Calculated properties

* SrTe2 [I4/mcm], (100) surface, 13.8 Å film: r2SCAN+SOC (remark: doubtful: it includes the strain energy of another functional's geometry) E_surf 0.43 J/m^2
* ZrCuSn intermetallic [P63mc], (11-20) facet, 8.8 Å film: HISS (remark: doubtful: it includes the strain energy of another functional's geometry) E_surf 1.59 J/m^2
* Mo3Al2C [P4132], (001) surface, 3.4 Å film: r2SCAN+SOC (remark: doubtful: it includes the strain energy of another functional's geometry) E_surf 2.59 J/m^2
* (100) rubidium uranate surface [I4/mmm], 10.8 Å film: optB86b-vdW (remark: doubtful: it includes the strain energy of another functional's geometry) E_surf 0.72 J/m^2
* (100) Ta4CS5 surface [C2/m], 21.9 Å film: r2SCAN E_surf 0.29 J/m^2
* PtCu2Al intermetallic [C2/m], (010) facet, 8.3 Å film: PBEsol E_surf 2.01 J/m^2
* RhIn2 intermetallic [Fm-3m], (111) facet, 14.5 Å film: r2SCAN+SOC E_surf 0.93 J/m^2
* Pd5AuIn6 [P2/m], (001) surface, 14.0 Å film: PET-OMAD-S (machine-learned potential) (remark: doubtful) E_surf 0.82 J/m^2
* Sc4PtCu2Ga intermetallic [R-3m], (10-10) facet, 4.0 Å film: HSE06 (remark: doubtful: it includes the strain energy of another functional's geometry) E_surf 1.54 J/m^2
* ScZr8 intermetallic [P6/mmm], (10-10) facet, 7.4 Å film: r2SCAN+SOC (remark: doubtful: it includes the strain energy of another functional's geometry) E_surf 2.01 J/m^2
* Ti2Co intermetallic [I4/mcm], (100) facet, 11.6 Å film: SCAN+rVV10 (remark: doubtful: it includes the strain energy of another functional's geometry) E_surf 2.64 J/m^2
* V2Ir3Al intermetallic [P4/mmm], (110) facet, 3.9 Å film: SevenNet-0 (machine-learned potential) E_surf 1.74 J/m^2